Calculations on rhombohedral Ba2NF(0001)/tetragonal AgAuF4(112) with r2SCAN+rVV10 yield a work of separation of 1.77 J/m², a shortest distance across of 2.49 Å and an interface dipole of -3.77 eV.
Calculations on rhombohedral Ba3W2O9(01-12) grown on monoclinic AlNbO4(110) with r2SCAN+rVV10 with HSE06 band edges yield a valence offset (film less substrate) of -0.258 eV and a conduction offset (film less substrate) of -0.450 eV.
With r2SCAN+rVV10, we obtain for face-centered cubic Pd(110)/rhombohedral NdAlO3(10-14) a shortest distance across of 2.00 Å and an interface dipole of 0.361 eV.
With r2SCAN+rVV10 with HSE06 band edges, we obtain for tetragonal Cu2HgSiTe4(110) grown on cubic BaSnO3(110), fit 3 a valence offset (film less substrate) of 2.21 eV and a conduction offset (film less substrate) of 0.320 eV.
Calculations on a MoSTe/GaSe heterobilayer with r2SCAN+rVV10 with HSE06 band edges (remark: this method failed a lab check: barrier for holes) yield a hole barrier from the lower sheet into the upper of -1.54 eV.
Calculations on tetragonal Ba4Sb2O(001)/hexagonal MoTe2(0001) with r2SCAN+rVV10 yield a work of separation of 0.386 J/m², a shortest distance across of 3.52 Å and an interface dipole of -0.515 eV.
Calculations on tetragonal TaMoN(001)/chalcopyrite MgGeP2(110) with r2SCAN+rVV10 yield a shortest distance across of 2.28 Å and an interface dipole of -2.34 eV.
With r2SCAN+rVV10, we obtain for orthorhombic SrGd2O4(001)/cubic GaAs(110) a work of separation of 0.758 J/m², a shortest distance across of 1.89 Å and an interface dipole of -1.58 eV.